Calculated properties

Compound	Space group	Functional	Result
B₄LaNb	P6/mmm, No. 191	r2SCAN meta-GGA	ρλ along the worst axis 30.5 ×10⁻¹⁶ Ω m²
Al₄AuPt₃Y₂	P4̄m2, No. 115	r2SCAN meta-GGA	ρλ along the worst axis 25.4 ×10⁻¹⁶ Ω m²
Ca3Ag8In	R3m	r2SCAN meta-GGA	ρλ along the worst axis 23.3 ×10⁻¹⁶ Ω m²
CuPd₆Ta	P4/mmm, No. 123	r2SCAN meta-GGA	ρλ along the worst axis 15.9 ×10⁻¹⁶ Ω m²
Ni₃Rh₃S₈	R3̄m, No. 166	r2SCAN meta-GGA	ρλ along the worst axis 35.3 ×10⁻¹⁶ Ω m²
Ir₃PdSi₄Sr₂	P4̄m2, No. 115	r2SCAN meta-GGA	ρλ along the worst axis 51.9 ×10⁻¹⁶ Ω m²
Nb₂TaTc₃	P4/mmm, No. 123	r2SCAN meta-GGA	ρλ along the worst axis 14.5 ×10⁻¹⁶ Ω m²
B₄MoV₃	Pmm2, No. 25	r2SCAN meta-GGA	ρλ along the worst axis 14.8 ×10⁻¹⁶ Ω m²
Ru₃W	P6₃/mmc, No. 194	r2SCAN meta-GGA	ρλ along the worst axis 9.66 ×10⁻¹⁶ Ω m²
Rh₅Si₃Zr₂	Cmc2₁, No. 36	r2SCAN meta-GGA	ρλ along the worst axis 83.0 ×10⁻¹⁶ Ω m²
RhPtZn4Si2	P-6m2	r2SCAN meta-GGA	ρλ along the worst axis 95.8 ×10⁻¹⁶ Ω m²
Al₅La₄Ni₂	P2/m, No. 10	r2SCAN meta-GGA	ρλ along the worst axis 27.9 ×10⁻¹⁶ Ω m²
Li3Sc3SnGe2	P-62m	r2SCAN meta-GGA	ρλ along the worst axis 95.8 ×10⁻¹⁶ Ω m²
CaGe₆Mn₄	I4̄2m, No. 121	r2SCAN meta-GGA	ρλ along the worst axis 69.0 ×10⁻¹⁶ Ω m²
CePdZn	Pnma, No. 62	r2SCAN meta-GGA	ρλ along the worst axis 25.8 ×10⁻¹⁶ Ω m²; transport spin polarisation -13 %
B₄Ir₅Sr₂	Fmmm, No. 69	r2SCAN meta-GGA	ρλ along the worst axis 22.2 ×10⁻¹⁶ Ω m²
In₃Ir₂Sr₃	Cmcm, No. 63	r2SCAN meta-GGA	ρλ along the worst axis 83.5 ×10⁻¹⁶ Ω m²
CoGa₅Ta	P4/mmm, No. 123	r2SCAN meta-GGA	ρλ along the worst axis 29.8 ×10⁻¹⁶ Ω m²
Hf4C2BiTe	P-6m2	r2SCAN meta-GGA	ρλ along the worst axis 46.4 ×10⁻¹⁶ Ω m²
In₄PtSc₅	P4/mmm, No. 123	r2SCAN meta-GGA	ρλ along the worst axis 19.4 ×10⁻¹⁶ Ω m²; transport spin polarisation 1 %
DyGe₂Ni	Cmcm, No. 63	r2SCAN meta-GGA	ρλ along the worst axis 23.6 ×10⁻¹⁶ Ω m²
211 MAX phase AlCNb₂	-	r2SCAN meta-GGA	ρλ along the worst axis 42.3 ×10⁻¹⁶ Ω m²
Sr6Ag2N	P21/c	r2SCAN meta-GGA	ρλ along the worst axis 40.7 ×10⁻¹⁶ Ω m²
In₃Ni₁₂V	P4/mmm, No. 123	r2SCAN meta-GGA	ρλ along the worst axis 34.8 ×10⁻¹⁶ Ω m²; transport spin polarisation 16 %